Simulation summary

La5Ir2Zn5 (space group C2/m)
functional: r²SCAN
remark: metallic, and in good metals electrons carry most of the heat
B/G: 5.03
compressional wave velocity: 3.01 km/s
transverse wave speed c_T: 1.19 km/s
v_m: 1.35 km/s
Debye temperature: 138 K
κ_min: 0.35 W/(m·K)

CsTl3U2Te6 (space group C2/m)
functional: r²SCAN+rVV10
per-atom electron population of the occupied U(5f) states: 2.9
band center ε_5f − E_VBM of occupied U states: -0.64 eV
per-atom electron population of the occupied Te(5s) states: 1.7
band center ε_5s − E_VBM of occupied Te states: -10.51 eV
per-atom electron population of the occupied Te(5p) states: 4.4
band center ε_5p − E_VBM of occupied Te states: -1.96 eV

Y3Ga2Si3 (yttrium gallium silicide) (space group Cmcm, #63)
functional: r²SCAN
E_f: -0.70 eV per atom

ErMgSn (space group I4/mmm)
functional: r²SCAN
V/N: 24.9 Å³ per atom

PN4H8At (space group P4/nbm, #125)
functional: r²SCAN shifted to the HSE06 gap + SOC
ordinary refractive index at 589 nm: 1.80
c-axis refractive index at 589 nm: 1.72

K2YNpO6 (potassium yttrium neptunium oxide) (space group Fm-3m, #225)
functional: r²SCAN + SOC
spin splitting ΔE_VB: 0.00 meV
spin-splitting parameter α of the valence band: 0.00 eV Å
conduction band spin-splitting energy: 0.00 meV
spin-splitting coefficient α_CB: 0.00 eV Å

MgZnGa2 intermetallic (space group Cmcm, #63)
functional: r²SCAN
400–700 nm absorption cross section per volume of a sphere in water in the small-particle limit: 5.7 μm²/μm³
700–1350 nm absorption cross section per volume of a sphere in water in the small-particle limit: 3.0 μm²/μm³

Sr2NpS4 (strontium neptunium sulfide) (space group Pbam, #55)
functional: r²SCAN+rVV10
E_f: -2.20 eV per atom

La2AgAuZn4 intermetallic (space group Amm2, #38)
functional: r²SCAN
E_f: -0.45 eV per atom

CsKRe2O8 (cesium potassium rhenium oxide) (space group R-3m, #166)
functional: r²SCAN
per-atom electron population of the occupied Cs(5p) states: 6.0
band center ε_5p − E_VBM of occupied Cs states: -4.97 eV
per-atom electron population of the occupied K(3p) states: 6.0
band center ε_3p − E_VBM of occupied K states: -10.22 eV
per-atom electron population of the occupied Re(5d) states: 3.9
band center ε_5d − E_VBM of occupied Re states: -3.73 eV

BaIr3Si7 (barium iridium silicide) (space group R-3c, #167)
functional: r²SCAN
imaginary part of the interband dielectric function at 0.5 eV: 27
imaginary part of the interband dielectric function at 0.75 eV: 19
imaginary part of the interband dielectric function at 1 eV: 16
imaginary part of the interband dielectric function at 1.25 eV: 11
imaginary part of the interband dielectric function at 1.5 eV: 13
imaginary part of the interband dielectric function at 2 eV: 13

ScZrGa4 intermetallic (space group Immm, #71)
functional: r²SCAN
bare intraband plasma frequency ħω_p: 4.34 eV
minimum principal-axis bare plasma energy ħω_p,min: 3.30 eV
lowest volume plasmon energy E_p: 15.59 eV
percentage of solar radiation absorbed by an opaque slab: 44 %
daylight transmittance of a 10 nm film: 23 %
bandwidth of hyperbolic dispersion: 0.00 eV

K4Pu3ZrS8 (potassium plutonium zirconium sulfide) (space group R-3m, #166)
functional: r²SCAN+rVV10
shortest Zr–S distance: 2.63 Å
shortest Pu–S distance: 2.80 Å
shortest K–S distance: 3.13 Å

LiNpVO6 (space group P-1)
functional: r²SCAN+U
E_f: -2.64 eV per atom

Rb4NaNp3O12 (rubidium sodium neptunium oxide) (space group I4/mmm, #139)
functional: r²SCAN+U
rubidium electric field gradient (V_zz): 2.13 ×10²¹ V/m²
EFG asymmetry (Rb): 0.00
magnitude of C_Q(Rb): 6.89 MHz
highest nuclear quadrupole resonance frequency of rubidium: 3.44 MHz
sodium electric field gradient (V_zz): 0.081 ×10²¹ V/m²
EFG asymmetry (Na): 0.00

SrCu4Au8 (space group I4/mmm)
functional: r²SCAN
average Bader charge of Sr: 1.46 e
average Bader charge of Cu: 0.29 e
average Bader charge of Au: -0.33 e

Na3Ce2AgSe6 (space group C2/m)
functional: r²SCAN + SOC
spin splitting ΔE_VB: 0.00 meV
spin-splitting parameter α of the valence band: 0.00 eV Å
conduction band spin-splitting energy: 0.00 meV
spin-splitting coefficient α_CB: 0.00 eV Å

ZrMo2O8 (space group P-31c)
functional: r²SCAN+rVV10 shifted to the HSE06 gap
static refractive index n(0): 2.05
ε_∞: 4.19
index of refraction at 589 nm: 2.11
birefringence in the long-wavelength limit: 0.046
589 nm birefringence: 0.049
Abbe value: 24

Au2InBi2 intermetallic (space group P63/mmc, #194)
functional: r²SCAN+rVV10
per-atom electron population of the occupied Bi(6s) states: 1.9
centroid of the occupied Bi 6s PDOS (E_F = 0): -10.95 eV
per-atom electron population of the occupied Bi(6p) states: 3.1
centroid of the occupied Bi 6p PDOS (E_F = 0): -3.32 eV

NiNp3O10 (space group P-1)
functional: r²SCAN
shortest Np–O distance: 1.82 Å
shortest Ni–O distance: 1.97 Å

La6AgSi2 (space group Immm)
functional: r²SCAN
per-atom electron population of the occupied La(5d) states: 2.2
centroid of the occupied La 5d PDOS (E_F = 0): -1.32 eV
per-atom electron population of the occupied La(4f) states: 0.1
centroid of the occupied La 4f PDOS (E_F = 0): -1.10 eV
per-atom electron population of the occupied Ag(4d) states: 9.7
centroid of the occupied Ag 4d PDOS (E_F = 0): -4.86 eV

RbInAl2Br8 (rubidium indium aluminum bromide) (space group R-3, #148)
functional: r²SCAN+rVV10
conduction-band effective mass: 0.52 m0

Ni15IrGe4 (nickel iridium germanide) (space group P4/mmm, #123)
functional: r²SCAN
average Bader charge of Ni: -0.02 e
average Bader charge of Ir: -0.51 e
average Bader charge of Ge: 0.19 e

RbLiTcCl6 (rubidium lithium technetium chloride) (space group P-31c, #163)
functional: HSE06
computed direct band gap: 3.31 eV

Au4In3Sn (space group Pmm2)
functional: r²SCAN
bare intraband plasma frequency ħω_p: 6.78 eV
minimum principal-axis bare plasma energy ħω_p,min: 5.92 eV
lowest volume plasmon energy E_p: 11.57 eV
localized surface plasmon resonance quality factor −ε_1/ε_2 at 633 nm: 1.1
percentage of solar radiation absorbed by an opaque slab: 20 %
daylight transmittance of a 10 nm film: 16 %

Tl2CeAcS4 (thallium cerium actinium sulfide) (space group P2/m, #10)
functional: r²SCAN+rVV10
mean Bader atomic volume of thallium: 31.8 Å3
mean Bader atomic volume of cerium: 20.9 Å3
mean Bader atomic volume of actinium: 24.6 Å3
mean Bader atomic volume of sulfur: 31.7 Å3

CoSeO4·5H2O (space group P-1, #2)
functional: r²SCAN+U+rVV10
C11: 69.6 GPa
C12: 36.5 GPa
C13: 26.0 GPa
C22: 64.9 GPa
C23: 23.7 GPa
C33: 55.2 GPa

La4ZnSe2S (space group P2/m, #10)
functional: r²SCAN+rVV10
average Bader charge of La: 1.50 e
average Bader charge of Zn: -1.56 e
average Bader charge of Se: -1.45 e
average Bader charge of S: -1.54 e

C14H10Cl3NO4 (space group C2, #5)
functional: r²SCAN+rVV10
electron DOS mass m_de: 12 m0
conduction-band effective DOS at 300 K: 1.1e+21 cm⁻³
splitting between the lowest and second-lowest conduction bands: 0.00 eV
m_h: 5.7 m0
m*_DOS,h: 4.4 m0
effective density of states in the valence band at 300 K: 2.3e+20 cm⁻³

Li2CoP2O7 (space group C2/c, #15)
functional: r²SCAN+U
hole effective mass at 6 degrees from the crystallographic a direction: 10 m0
hole effective mass along the b axis: 16 m0
m_h* (6° from c*): 34 m0

YPd5Al intermetallic (space group P4/mmm, #123)
functional: r²SCAN
ε_1 at 633 nm: 11
optical dielectric constant (imaginary part, 633 nm): 22

YSc2Mg6 intermetallic (space group P6/mmm, #191)
functional: r²SCAN
bulk modulus: 44 GPa